Relaxed structures from a DFT study of Fe on Ga's site at the perfect screw dislocation in GaAs (F-43m)

They can include metastable forms and reference structures, such as a clean host or a free molecule. Learned potentials proposed many of the starting structures, and made any amorphous part.

The defect in the dipole's cell (As288FeGa287, net moment 5 μB), relaxed in r2SCAN:
576
Lattice="21.2493 -19.6576 2.0034 20.655 19.6576 -2.0062 0 0 16.0337" pbc="T T T"
Ga 30.106 10.231 -0.972
As 27.776 9.463 -0.756
Ga 13.84 6.888 -0.674
As 13.843 9.342 -0.742
As 25.469 6.169 -0.571
Ga 16.156 10.178 -0.594
Ga 23.124 10.26 -0.567
As 16.153 12.634 -0.556
Ga 25.429 13.558 -0.591
As 18.511 6.124 -0.504
Ga 20.821 6.965 -0.488
As 20.81 9.421 -0.528
As 23.113 12.718 -0.504
Ga 18.462 13.476 -0.469
Ga 18.541 3.672 -0.362
As 18.437 15.93 -0.32
Ga 20.737 16.784 -0.292
Ga 40.73 0.403 0.027
As 20.661 19.234 -0.028
Ga 5.788 0.483 0.114
Ga 29.991 0.55 0.297
As 25.708 -3.658 0.377
Ga 14.122 -2.954 0.382
As 5.688 2.923 0.386
Ga 35.979 3.608 0.432
Ga 28.031 -2.825 0.471
As 33.672 2.734 0.603
Ga 8.003 3.696 0.621
As 11.853 -3.882 0.694
As 8.009 6.162 0.735
Ga 11.811 -6.298 0.774
As 30.41 -6.957 0.854
Ga 31.287 6.955 0.905
As 10.337 9.397 0.991
As 31.291 9.413 0.983
As 9.46 -6.97 1.12
Ga 10.33 6.937 1.067
Ga 32.716 -6.153 1.209
As 28.941 6.252 1.215
Ga 12.667 10.17 1.216
As 32.708 -3.669 1.315
As 12.727 2.786 1.333
Ga 28.952 3.829 1.289
Ga 26.616 10.279 1.292
As 15.017 6.091 1.377
Ga 24.305 6.992 1.442
As 17.324 9.379 1.429
As 24.297 9.45 1.419
As 26.616 12.741 1.365
Ga 14.982 13.449 1.435
Ga 7.039 -2.767 1.53
Ga 15.031 3.634 1.521
As 21.992 6.154 1.522
Ga 17.332 6.923 1.477
Ga 19.636 10.218 1.478
As 19.624 12.673 1.53
Ga 21.933 13.515 1.525
As 4.737 -3.639 1.588
Ga 35.036 -2.926 1.594
As 26.665 2.9 1.57
As 10.712 -0.568 1.661
As 19.713 2.85 1.678
Ga 22.016 3.698 1.66
As 21.896 15.968 1.685
As 34.889 -0.481 1.907
Ga 12.946 0.37 1.918
Ga 26.608 0.431 1.882
As 17.504 -0.453 2.022
As 24.34 -0.399 1.975
Ga 2.283 0.439 2.006
Ga 19.798 0.403 1.965
Ga 37.216 0.376 2.008
As 6.956 -0.332 2.098
As 20.007 -16.805 2.294
Ga 22.31 -15.952 2.309
As 22.2 -3.692 2.283
Ga 17.573 -2.904 2.272
Ga 24.502 -2.839 2.313
As 22.284 -13.498 2.446
As 19.922 -6.988 2.441
Ga 22.232 -6.145 2.443
As 15.271 -3.752 2.402
As 37.169 2.816 2.388
Ga 4.534 3.732 2.408
Ga 17.625 -12.743 2.492
Ga 24.595 -12.661 2.519
As 17.619 -10.285 2.543
As 24.593 -10.203 2.548
Ga 19.933 -9.444 2.492
Ga 15.28 -6.205 2.539
As 15.309 -13.584 2.591
As 26.911 -6.905 2.606
As 29.271 -3.633 2.624
Ga 10.612 -2.914 2.613
Ga 26.906 -9.36 2.68
As 9.175 3.013 2.724
Ga 32.475 3.636 2.741
Ga 12.966 -9.477 2.76
As 12.969 -7.027 2.774
Ga 29.243 -6.102 2.793
As 32.476 6.102 2.835
Ga 30.026 0.603 2.902
Ga 30.112 10.248 3.039
Ga 9.075 0.608 3.069
As 11.522 6.109 3.142
As 33.921 -7.036 3.208
Ga 8.289 -6.1 3.189
As 30.128 3.008 3.248
Ga 11.524 3.642 3.233
Ga 13.842 6.917 3.339
Ga 27.781 7.01 3.273
As 13.831 9.378 3.273
As 27.783 9.466 3.269
As 8.314 -3.629 3.363
Ga 31.566 -2.917 3.372
As 25.468 6.186 3.443
Ga 16.152 10.19 3.416
Ga 23.122 10.251 3.439
Ga 25.426 13.549 3.409
As 18.505 6.112 3.503
Ga 20.817 6.956 3.517
As 20.808 9.412 3.478
As 16.142 12.647 3.455
As 23.113 12.707 3.5
Ga 18.453 13.485 3.542
As 36.222 -3.755 3.579
As 16.219 2.81 3.584
Ga 18.53 3.656 3.647
Ga 25.489 3.731 3.555
Ga 38.521 -2.905 3.703
Ga 3.541 -2.833 3.652
As 23.186 2.888 3.683
As 18.42 15.94 3.696
Ga 20.722 16.791 3.724
As 38.454 -0.453 3.95
As 27.907 -0.337 3.867
As 3.385 -0.394 3.994
As 20.96 -0.423 3.994
Ga 16.266 0.371 3.965
Ga 23.237 0.439 3.96
Ga 40.747 0.403 4.004
As 20.634 19.24 3.998
As 13.937 -0.482 4.069
Ga 5.653 0.44 4.078
Ga 33.898 0.369 4.057
As 23.48 -16.77 4.289
Ga 18.825 -15.998 4.329
As 18.738 -3.726 4.291
Ga 21.038 -2.872 4.257
As 31.665 -0.569 4.313
Ga 18.761 -6.18 4.44
As 25.69 -3.64 4.385
Ga 14.079 -2.927 4.388
As 5.709 2.908 4.397
As 18.8 -13.542 4.475
As 25.761 -13.473 4.529
Ga 21.113 -12.697 4.458
As 21.104 -10.24 4.499
Ga 23.419 -9.399 4.535
As 16.453 -7.021 4.529
As 23.41 -6.941 4.474
Ga 27.99 -2.769 4.451
Ga 35.984 3.634 4.456
Ga 14.145 -12.762 4.642
Ga 16.457 -9.476 4.565
Ga 25.726 -6.099 4.563
As 33.68 2.785 4.642
Ga 28.074 -12.654 4.701
As 14.145 -10.31 4.713
As 28.075 -10.202 4.707
As 11.745 -3.662 4.679
Ga 7.997 3.834 4.682
Ga 11.759 -6.147 4.774
As 7.987 6.256 4.759
Ga 30.401 -9.424 4.941
As 30.411 -6.969 4.862
Ga 31.283 6.939 4.905
As 10.335 9.418 5.002
As 31.288 9.401 4.985
As 9.451 -6.945 5.137
Ga 10.332 6.958 5.075
Ga 32.763 -6.299 5.206
As 28.962 6.164 5.235
As 32.802 -3.884 5.293
Ga 28.956 3.698 5.347
Ga 12.664 10.184 5.259
Ga 26.604 10.29 5.298
As 12.721 2.735 5.37
As 15.014 6.073 5.381
As 17.324 9.375 5.432
As 24.292 9.45 5.429
As 26.6 12.741 5.376
Ga 7.06 -2.81 5.503
Ga 15.03 3.608 5.537
As 21.986 6.157 5.531
Ga 17.329 6.915 5.484
Ga 24.297 6.994 5.454
Ga 19.639 10.216 5.483
As 19.629 12.673 5.533
Ga 14.977 13.447 5.459
Ga 21.942 13.518 5.529
As 4.745 -3.655 5.587
Ga 35.07 -2.956 5.598
As 26.64 2.925 5.578
Ga 9.04 0.555 5.675
As 19.711 2.851 5.683
Ga 22.013 3.704 5.664
As 21.911 15.974 5.685
Ga 26.738 0.486 5.846
As 35.138 -0.505 5.936
Ga 19.78 0.401 5.943
As 17.498 -0.461 5.97
As 6.832 -0.389 6.028
As 24.436 -0.379 5.979
Ga 37.38 0.377 6.02
Ga 12.852 0.329 6.133
Ga 2.275 0.439 6.053
As 20.007 -16.807 6.297
Ga 22.309 -15.959 6.312
As 22.207 -3.682 6.299
Ga 17.562 -2.908 6.267
Ga 24.508 -2.822 6.333
As 15.263 -3.761 6.384
As 37.195 2.812 6.389
Ga 4.53 3.73 6.391
As 22.286 -13.504 6.452
Ga 17.63 -12.733 6.504
Ga 24.597 -12.662 6.528
Ga 19.937 -9.437 6.504
As 19.927 -6.981 6.455
Ga 15.277 -6.214 6.534
Ga 22.239 -6.137 6.456
As 15.316 -13.566 6.612
As 17.623 -10.276 6.557
As 24.588 -10.208 6.555
As 26.898 -6.928 6.608
As 29.217 -3.651 6.597
Ga 12.961 -9.482 6.733
Ga 26.906 -9.385 6.682
As 12.96 -7.027 6.721
As 9.171 2.869 6.655
Ga 29.216 -6.108 6.788
Ga 10.61 -3.015 6.827
Ga 32.434 3.644 6.782
As 32.46 6.108 6.85
As 31.648 -0.592 6.905
Ga 30.107 10.234 7.045
As 10.697 -0.59 7.084
As 11.508 6.102 7.141
Ga 8.268 -6.107 7.21
Ga 31.552 -3.017 7.175
Ga 11.48 3.639 7.207
Ga 27.773 7.021 7.248
As 33.909 -7.021 7.278
As 30.124 2.874 7.33
Ga 13.84 6.888 7.343
As 13.843 9.342 7.275
As 27.776 9.467 7.261
As 8.272 -3.65 7.404
As 25.465 6.186 7.449
Ga 16.157 10.178 7.423
Ga 23.125 10.26 7.45
Ga 25.43 13.558 7.426
As 18.512 6.124 7.513
Ga 20.822 6.965 7.529
As 20.811 9.42 7.489
As 16.153 12.634 7.461
As 23.115 12.717 7.512
Ga 18.462 13.475 7.548
As 36.2 -3.758 7.62
As 16.243 2.817 7.601
Ga 25.479 3.733 7.588
Ga 38.503 -2.907 7.73
Ga 3.56 -2.825 7.652
As 23.176 2.89 7.689
Ga 18.542 3.671 7.655
As 18.437 15.929 7.697
Ga 20.737 16.784 7.725
As 27.781 -0.385 7.947
Ga 33.801 0.329 7.858
Ga 23.228 0.439 7.934
As 38.447 -0.46 8.023
As 3.485 -0.381 8.006
As 20.933 -0.418 7.987
Ga 16.429 0.38 7.97
Ga 40.729 0.402 8.045
As 20.661 19.233 7.989
As 14.188 -0.504 8.057
Ga 5.789 0.483 8.131
As 23.473 -16.767 8.301
Ga 18.838 -15.988 8.338
As 18.723 -3.719 8.297
Ga 21.024 -2.867 8.263
Ga 29.99 0.558 8.304
Ga 18.752 -6.175 8.448
As 25.69 -3.655 8.396
Ga 14.123 -2.955 8.399
As 5.688 2.923 8.403
Ga 35.98 3.609 8.448
As 18.808 -13.536 8.482
As 25.763 -13.471 8.541
Ga 21.118 -12.695 8.464
As 21.107 -10.241 8.506
Ga 23.42 -9.401 8.544
As 16.441 -7.014 8.539
As 23.41 -6.947 8.484
Ga 27.998 -2.804 8.492
Ga 16.447 -9.471 8.575
Ga 25.724 -6.109 8.572
As 33.673 2.735 8.618
Ga 8.004 3.696 8.638
Ga 14.131 -12.746 8.654
Ga 28.071 -12.631 8.745
As 14.125 -10.283 8.722
As 28.074 -10.181 8.733
As 11.854 -3.882 8.711
Ga 11.812 -6.297 8.79
As 8.009 6.163 8.752
As 30.394 -6.934 8.869
Ga 31.288 6.957 8.921
Ga 30.403 -9.404 8.957
As 10.335 9.402 9.004
As 31.292 9.414 9
As 9.46 -6.969 9.137
Ga 10.329 6.94 9.082
Ga 32.704 -6.144 9.226
As 28.942 6.258 9.231
Ga 12.666 10.175 9.23
As 32.667 -3.659 9.334
As 12.728 2.784 9.349
Ga 28.953 3.837 9.305
Ga 26.616 10.28 9.31
As 15.018 6.091 9.393
As 17.325 9.378 9.445
As 24.297 9.453 9.438
As 26.616 12.741 9.382
Ga 7.04 -2.767 9.546
Ga 15.032 3.633 9.538
As 21.992 6.156 9.541
Ga 17.333 6.922 9.493
Ga 24.304 6.997 9.465
Ga 19.637 10.217 9.494
As 19.625 12.672 9.546
Ga 14.979 13.45 9.45
Ga 21.935 13.514 9.542
As 4.739 -3.639 9.604
Ga 35.01 -2.924 9.616
As 26.661 2.922 9.582
As 10.712 -0.568 9.677
As 19.712 2.851 9.696
Ga 22.014 3.7 9.679
As 21.898 15.967 9.701
As 34.883 -0.479 9.926
Ga 12.946 0.369 9.935
Ga 26.601 0.462 9.887
As 17.504 -0.452 10.04
As 24.341 -0.396 9.991
Ga 2.283 0.439 10.023
Ga 19.797 0.404 9.984
Ga 37.212 0.375 10.026
As 6.957 -0.332 10.114
As 20.006 -16.806 10.311
Ga 22.309 -15.952 10.326
As 22.196 -3.689 10.301
Ga 17.572 -2.903 10.291
Ga 24.499 -2.837 10.342
As 15.27 -3.751 10.421
As 37.167 2.816 10.405
Ga 4.534 3.732 10.425
As 22.283 -13.498 10.463
Ga 17.625 -12.743 10.509
Ga 24.595 -12.661 10.536
Ga 19.933 -9.443 10.509
As 19.923 -6.987 10.459
Ga 22.233 -6.141 10.462
As 15.309 -13.584 10.608
As 17.62 -10.284 10.56
As 24.592 -10.203 10.565
As 26.906 -6.904 10.623
Ga 15.28 -6.205 10.556
Ga 10.612 -2.914 10.63
Ga 26.904 -9.36 10.699
As 29.2 -3.595 10.669
As 9.176 3.013 10.74
Ga 12.967 -9.475 10.777
As 12.97 -7.026 10.791
Ga 29.229 -6.079 10.818
Ga 32.478 3.637 10.757
Ga 30.017 0.611 10.911
As 32.477 6.103 10.852
Ga 9.076 0.608 11.086
Ga 30.112 10.248 11.057
As 33.917 -7.031 11.221
Ga 8.289 -6.1 11.206
Ga 11.525 3.641 11.248
As 11.523 6.109 11.155
As 30.129 3.013 11.262
Ga 27.781 7.01 11.292
As 13.832 9.379 11.287
As 27.783 9.465 11.287
As 8.315 -3.629 11.38
Ga 31.529 -2.906 11.41
Ga 13.842 6.918 11.354
Ga 16.152 10.19 11.431
Ga 25.426 13.549 11.427
As 18.504 6.113 11.521
As 25.468 6.186 11.464
Ga 20.816 6.957 11.536
As 20.808 9.413 11.496
Ga 23.122 10.252 11.459
As 16.143 12.647 11.469
As 23.113 12.708 11.518
As 36.215 -3.753 11.592
As 16.219 2.811 11.602
Ga 25.49 3.73 11.578
Ga 18.454 13.485 11.557
Ga 38.518 -2.904 11.717
Ga 3.543 -2.833 11.668
As 23.186 2.888 11.702
Ga 18.53 3.657 11.665
As 18.423 15.94 11.707
Ga 20.725 16.791 11.738
As 27.901 -0.382 11.827
As 38.453 -0.453 11.967
As 3.386 -0.394 12.01
As 20.962 -0.423 12.012
Ga 16.265 0.372 11.983
Ga 23.24 0.439 11.978
Ga 40.746 0.403 12.02
As 20.635 19.24 12.013
As 13.937 -0.482 12.086
Ga 5.653 0.44 12.095
Ga 33.889 0.368 12.077
As 23.48 -16.77 12.306
Ga 18.825 -15.998 12.346
As 18.739 -3.726 12.309
Ga 21.039 -2.872 12.277
As 31.651 -0.559 12.343
As 25.749 -3.619 12.378
Ga 14.079 -2.926 12.406
As 5.709 2.908 12.413
As 18.801 -13.541 12.492
As 25.761 -13.473 12.546
Ga 21.113 -12.696 12.475
As 21.106 -10.238 12.516
As 16.453 -7.021 12.546
As 23.414 -6.937 12.492
Ga 18.762 -6.18 12.457
Ga 35.983 3.634 12.473
Ga 16.457 -9.475 12.582
Ga 23.422 -9.396 12.552
Ga 25.728 -6.082 12.581
Fe 28.027 -2.738 12.575
Ga 14.145 -12.762 12.659
Ga 28.075 -12.653 12.718
As 14.146 -10.31 12.73
As 28.076 -10.2 12.724
As 11.745 -3.662 12.697
As 33.678 2.785 12.66
Ga 7.997 3.834 12.699
Ga 11.759 -6.147 12.791
As 7.988 6.255 12.776
As 30.409 -6.966 12.876
Ga 31.282 6.936 12.922
Ga 30.401 -9.422 12.956
As 10.339 9.413 13.014
As 31.288 9.398 13.002
Ga 10.334 6.955 13.089
As 9.451 -6.946 13.155
Ga 32.761 -6.296 13.221
As 32.801 -3.88 13.308
As 28.961 6.158 13.253
Ga 12.665 10.183 13.273
Ga 26.604 10.289 13.316
As 12.721 2.735 13.387
Ga 28.959 3.69 13.364
As 15.013 6.073 13.397
As 17.323 9.376 13.448
As 24.292 9.448 13.448
As 26.599 12.741 13.394
Ga 7.06 -2.81 13.52
As 21.986 6.156 13.549
Ga 17.328 6.916 13.501
Ga 24.298 6.991 13.475
Ga 19.637 10.217 13.5
As 19.629 12.674 13.549
Ga 14.98 13.447 13.473
Ga 21.941 13.519 13.546
As 4.745 -3.655 13.604
Ga 35.071 -2.953 13.614
As 26.65 2.897 13.588
Ga 15.029 3.609 13.553
Ga 9.04 0.555 13.692
As 19.711 2.851 13.701
Ga 22.014 3.703 13.682
As 21.91 15.975 13.701
Ga 26.755 0.442 13.843
As 17.499 -0.461 13.987
As 35.136 -0.504 13.952
As 6.832 -0.389 14.044
As 24.44 -0.389 13.993
Ga 19.781 0.401 13.96
Ga 37.378 0.378 14.037
Ga 12.851 0.329 14.15
Ga 2.275 0.439 14.069
As 20.007 -16.807 14.314
Ga 22.309 -15.959 14.328
As 22.219 -3.684 14.313
Ga 17.562 -2.908 14.285
Ga 24.531 -2.835 14.332
As 15.263 -3.761 14.401
As 37.195 2.812 14.406
Ga 4.53 3.73 14.407
As 22.287 -13.503 14.469
Ga 17.63 -12.733 14.521
Ga 24.598 -12.661 14.544
Ga 19.937 -9.437 14.521
As 19.928 -6.981 14.472
Ga 22.24 -6.138 14.473
As 15.316 -13.567 14.629
As 17.624 -10.276 14.574
As 24.59 -10.207 14.572
As 26.906 -6.924 14.623
Ga 15.277 -6.214 14.551
As 29.255 -3.669 14.607
Ga 26.908 -9.382 14.699
As 12.959 -7.028 14.738
As 9.17 2.869 14.672
Ga 12.96 -9.483 14.75
Ga 29.232 -6.117 14.82
Ga 10.609 -3.015 14.844
Ga 32.433 3.641 14.8
As 31.648 -0.601 14.935
As 32.46 6.106 14.868
As 10.696 -0.59 15.101
Ga 8.267 -6.108 15.228
Ga 31.57 -3.031 15.212
Ga 11.48 3.64 15.223
As 11.508 6.102 15.158
As 33.913 -7.022 15.29
As 30.125 2.866 15.349
Ga 27.773 7.016 15.265
As 8.271 -3.651 15.421
As 36.213 -3.758 15.628
As 16.242 2.817 15.618
Ga 25.489 3.71 15.604
Ga 38.512 -2.907 15.741
Ga 3.559 -2.825 15.669
As 23.179 2.883 15.704
Ga 33.8 0.327 15.877
Ga 23.233 0.432 15.948
As 38.449 -0.46 16.038
As 3.485 -0.381 16.023
As 20.936 -0.42 16.002
As 27.788 -0.404 15.968
Ga 16.428 0.381 15.986
As 14.187 -0.504 16.074
As 23.473 -16.767 16.318
As 18.727 -3.72 16.312
Ga 21.031 -2.869 16.277
Ga 18.837 -15.988 16.355
As 18.809 -13.536 16.499
Ga 21.118 -12.695 16.481
As 21.108 -10.241 16.523
As 23.413 -6.947 16.501
Ga 18.752 -6.175 16.464
As 25.764 -13.472 16.558
Ga 16.447 -9.471 16.592
Ga 23.421 -9.401 16.561
As 16.44 -7.014 16.555
Ga 25.728 -6.11 16.587
Ga 14.131 -12.747 16.671
As 14.125 -10.284 16.739
As 28.077 -10.182 16.749
Ga 28.071 -12.631 16.761
Ga 30.411 -9.418 16.972
